Calculated properties

crystal; symmetry; system; functional; remark; result
tetragonal Cu2NiNb; #99; -; LDA; -; atomic volume 12 A^3/atom
tetragonal Bi2Co2VTi; #115; -; r2SCAN; doubtful; "DOS near E_F (about ±0.2 eV) 0.396 states/eV per atom; spin polarization around the Fermi energy 99.08 %; highest spin magnetic moment among all atomic sites 1.990 μ_B"
orthorhombic PbSn3Mo2; #42; -; HSE06; -; atomic volume 21 A^3/atom
orthorhombic CrMn2Mo6W3; #44; -; HSE06; -; atomic volume 14 A^3/atom
D022 niobium trialuminide; #139; -; optB88-vdW; -; "DOS near E_F (about ±0.2 eV) 0.163 states/eV per atom; average band velocity magnitude at E_F 2.838 10⁵ m/s"
trigonal NiPTe; #156; -; LDA; -; "DOS near E_F (about ±0.2 eV) 0.399 states/eV per atom; average band velocity magnitude at E_F 7.734 10⁵ m/s"
monoclinic AlGa4; #12; -; PET-MAD-S 1.6 (machine-learned potential); without LO-TO splitting; ω_max(Γ) 184 cm⁻¹
monoclinic In3SiCN3; #6; same cell size and shape as Ga3SiCN3; RS-DDH; -; calculated smallest direct gap 3.017 eV